Computed values

crystal, case, theory, remark, out-of-plane polar off-centering of cations relative to anions in cation plane 8 [Å]
shorted MIM capacitor with a wurtzite Al0.67Sc0.33N(0001) dielectric and Pt(111) electrodes, "8 cation planes thick, ordered alloy with zigzag chains of the rarer cation, fcc Pt strained to fit the film, abrupt single-domain model, with 1/3 N removed and 1/3 O added for each outermost cation at its top interface, polarized away from the top interface, planes counted from the interface that the polarization points away from", r²SCAN+rVV10, not checked against measurements, 0.56
a shorted capacitor of polar (Pca21) Hf0.5Zr0.5O2 (001) between Mo(110) electrodes, "8 cation planes thick, ordered alloy, bcc Mo strained to fit the film, abrupt single-domain model, polarization counted from cubic fluorite, with 1/2 O added for each outermost cation at its top interface, polarized toward the top interface, planes counted from the interface that the polarization points away from", r²SCAN+rVV10, not checked against measurements, 0.28
orthorhombic (Pca2_1) Hf0.5Zr0.5O2(001) ferroelectric capacitor with W(110) electrodes at zero bias, "8 cation planes thick, ordered alloy, bcc W strained to fit the film, abrupt single-domain model, polarization counted from cubic fluorite, with 1/2 O added for each outermost cation at its top interface, polarized toward the top interface, planes counted from the interface that the polarization points away from", r²SCAN+rVV10, not checked against measurements, 0.31